Simulation summary

1. CoPt2Cu (space group R3m), (11-20) surface plane, 8.0 Å thick film: r²SCAN surface energy 2.06 J/m²
2. SrPt2ZnIn (space group I-4m2), Cu substituting for Zn, 1 in 5: r²SCAN density of states within about 0.4 eV of the Fermi level 0.408 states/eV per atom